Calculated properties

When cubic Sr3NF3 in Pm-3m, No. 221 (at 300 K) is calculated with r2SCAN meta-GGA, the cutoff frequency for 50% of the phonon heat transport in 100 nm grains is 93 cm^-1 and the cutoff frequency for 90% of the phonon heat transport in 100 nm grains is 318 cm^-1.
When orthorhombic MnNiSi is calculated with r2SCAN meta-GGA, the mean Mn on-site force constant is 135 N/m, the mean Ni on-site force constant is 191 N/m and the mean Si on-site force constant is 215 N/m.
We ran r2SCAN meta-GGA on SrLa2O4 in Fd-3m and found that its mean phonon frequency ⟨ω⟩ for Sr atoms is 130 cm^-1, its mean phonon frequency ⟨ω⟩ for La atoms is 138 cm^-1 and its mean phonon frequency ⟨ω⟩ for O atoms is 318 cm^-1.
When monoclinic SrTiF6·2H2O in P2_1/c, No. 14 is calculated with r2SCAN meta-GGA, the rms vibrational amplitude of F in the a direction at 298 K is 0.166 Å, the rms vibrational amplitude of F in the b direction at 298 K is 0.168 Å and the 298 K rms displacement ⟨u_c²⟩^(1/2) of fluorine atoms is 0.167 Å.
We ran r2SCAN meta-GGA on monoclinic LaBi3Ti3O12 in Pc, No. 7 and found that its stiffness coefficient c46 is -0.8 GPa.
We ran r²SCAN+rVV10 on orthorhombic Ba3PtSe2 in Immm, No. 71 (at 300 K) and found that its intragranular κ_lat along the a axis (grain size 100 nm) is 2.5 W/(m K), its lattice thermal conductivity along the b axis within a single 100 nm grain is 3.1 W/(m K) and its single-grain lattice thermal conductivity κl (c axis, 100 nm grain) is 2.2 W/(m K).
We ran r2SCAN meta-GGA on the B 1s core level of zinc-blende BP in F-43m (reference: ZrB2, in space group 191) and found that its core-level binding energy referenced to the VBM is 187.78 eV, its binding energy shift ΔEB is -0.12 eV, its core-level shift excluding final-state screening is -0.53 eV and its final-state contribution to the core-level shift is 0.41 eV.
We ran r²SCAN + SOC on negative charge carriers (e⁻) in triclinic Na3H5Se4O16 in P-1, No. 2 and found that its S at carrier concentration 1e+18 cm⁻³ and T = 600 K is -526 μV K⁻¹, its S at carrier concentration 1e+19 cm⁻³ and T = 600 K is -330 μV K⁻¹, its S at carrier concentration 1e+20 cm⁻³ and T = 600 K is -149 μV K⁻¹ and its S at carrier concentration 1e+21 cm⁻³ and T = 600 K is -36 μV K⁻¹.
When Al2AsP in P-4m2 is calculated with r2SCAN meta-GGA, the electronic dielectric constant is 7.75, the vibrational part of the static dielectric constant is 2.10, the RI is 2.78, the linear birefringence is 0.003, the sub-bandgap reflectance is 0.222 and the electronic polarizability volume is 14.3 Å³ per formula unit.
We ran r2SCAN meta-GGA on rhombohedral RbSmO2 in R-3m, No. 166 (at 600 K) and found that its median vg of heat-carrying phonons along the κ_max direction is 2.1 km s⁻¹ and its median heat-carrier lifetime in the most thermally conductive direction is 2.8 ps.
We ran r²SCAN + SOC on mobile holes (h⁺) in tetragonal RbZn4P3 in P4/mmm, No. 123 (remark: The undoped crystal's own electrons and holes change the coefficient by 10 μV/K or more up to 10¹⁹ per cm³ at 600 K and up to 10²⁰ at 900 K, and the second set's often at heavier doping and lower temperature too. Those values, of which some even have their sign reversed, hang on the gap, and on giving electrons and holes the same relaxation time. r2SCAN usually makes a gap too narrow. HSE06 gives these bands a gap of 0.96 eV) and found that its S at carrier concentration 1e+18 cm⁻³ and T = 600 K is 29 μV K⁻¹, its S at carrier concentration 1e+19 cm⁻³ and T = 600 K is 450 μV K⁻¹, its S at carrier concentration 1e+20 cm⁻³ and T = 600 K is 283 μV K⁻¹ and its S at carrier concentration 1e+21 cm⁻³ and T = 600 K is 104 μV K⁻¹.
When Ba6PdS5 in C2/m is calculated with r²SCAN+rVV10, the mean phonon frequency ⟨ω⟩ for Ba atoms is 86 cm^-1, the mean phonon frequency ⟨ω⟩ for Pd atoms is 69 cm^-1 and the mean phonon frequency ⟨ω⟩ for S atoms is 175 cm^-1.
We ran r²SCAN+U on rhombohedral BaMnF6 in R-3m, No. 166 (remark: has imaginary modes) and found that its largest imaginary phonon frequency is -37 cm^-1, its high-frequency edge of the phonon DOS is 695 cm^-1 and its highest zone-centre LO frequency is 686 cm^-1.
When tetragonal CuGaI4 in I-4, No. 82 (at 300 K) is calculated with r²SCAN+rVV10, the median mean free path of heat-carrying phonons is 15 nm, the median speed of heat-carrying phonons is 1.3 km s⁻¹ and the median phonon lifetime (heat-carrying modes) is 11 ps.
When La6SbO12 in R-3 is calculated with r2SCAN meta-GGA (remark: may be too low, without LO-TO splitting), the high-frequency edge of the phonon DOS is 607 cm^-1.
We ran r2SCAN meta-GGA on monoclinic strontium titanate in P2_1/m, No. 11 and found that its highest polar longitudinal optical phonon frequency is 904 cm^-1.
When electrons in KMgH3 in Pm-3m is calculated with HSE06 + SOC, the S at carrier concentration 1e+18 cm⁻³ and T = 300 K is -359 μV K⁻¹, the S at carrier concentration 1e+19 cm⁻³ and T = 300 K is -174 μV K⁻¹ and the S at carrier concentration 1e+20 cm⁻³ and T = 300 K is -50 μV K⁻¹.
When tungsten aluminum boride MAB phase is calculated with HSE06 + SOC, the Seebeck coefficient Sa of the undoped material at 300 K is -13 μV K⁻¹, the Seebeck coefficient Sa of the undoped material at 600 K is -20 μV K⁻¹, the Seebeck coefficient Sa of the undoped material at 900 K is -19 μV K⁻¹, the intrinsic b-axis thermopower at 300 K is -37 μV K⁻¹, the intrinsic b-axis thermopower at 600 K is -61 μV K⁻¹ and the intrinsic b-axis thermopower at 900 K is -75 μV K⁻¹.
When cubic Ti3NbN4 in Pm-3m, No. 221 is calculated with r2SCAN meta-GGA, the αV/3 at 300 K is 7.7 ppm/°C, the mean coefficient of linear thermal expansion from 300 to 1000 K is 9.2 ppm/°C, the direction-averaged linear thermal expansivity at 300 K from a full quasi-harmonic calculation is 8.0 ppm/°C, the electronic contribution to the CTE is 0.1 ppm/°C, the Gruneisen constant at 300 K is 2.10 and the (∂P/∂T)_V at 300 K is 6.8 MPa/K.
We ran r2SCAN meta-GGA on BiGaSeO6 in P-31c and found that its 298 K rms displacement ⟨u_c²⟩^(1/2) of bismuth atoms is 0.076 Å, its rms displacement of Bi perpendicular to c at 298 K is 0.081 Å, its 298 K rms displacement ⟨u_c²⟩^(1/2) of gallium atoms is 0.082 Å, its rms displacement of Ga perpendicular to c at 298 K is 0.062 Å, its 298 K rms displacement ⟨u_c²⟩^(1/2) of selenium atoms is 0.065 Å and its rms displacement of Se perpendicular to c at 298 K is 0.056 Å.
We ran r2SCAN meta-GGA on monoclinic CaAsP in Pm, No. 6 (at 600 K) and found that its median speed of heat-carrying phonons along the lowest-κ direction is 1.9 km s⁻¹ and its median heat-carrier lifetime in the least thermally conductive direction is 6.8 ps.
When keutschite (AgCu2AsS4) is calculated with r²SCAN + SOC (remark: The undoped crystal's own electrons and holes change the coefficient by 10 μV/K or more up to 10¹⁹ per cm³ at 600 K and up to 10²⁰ at 900 K, and the second set's often at heavier doping and lower temperature too. Those values hang on the gap, and on giving electrons and holes the same relaxation time. r2SCAN usually makes a gap too narrow. HSE06 gives these bands a gap of 1.21 eV), the intrinsic Seebeck coefficient at 300 K is -391 μV K⁻¹, the intrinsic Seebeck coefficient at 600 K is -105 μV K⁻¹ and the intrinsic Seebeck coefficient at 900 K is -17 μV K⁻¹.
When monoclinic zinc molybdate in P2/c, No. 13 (at 300 K) is calculated with r2SCAN meta-GGA, the phonon thermal conductivity (κph) is 3.6 W/(m K), the isotopically pure lattice thermal conductivity is 3.6 W/(m K), the lattice thermal conductivity at a crystallite size of 100 nm is 3.1 W/(m K), the lattice component of thermal diffusivity is 1.3 mm²/s, the volumetric specific heat at constant volume is 2.85 MJ/(m³ K) and the heat-capacity-weighted anharmonic phonon linewidth as a percentage of frequency is 3.1.
When cubic TaRhSn in F-43m, No. 216 (at 600 K) is calculated with r2SCAN meta-GGA, the median mean free path of heat-carrying phonons is 27 nm, the median speed of heat-carrying phonons is 2.5 km s⁻¹ and the median phonon lifetime (heat-carrying modes) is 8.8 ps.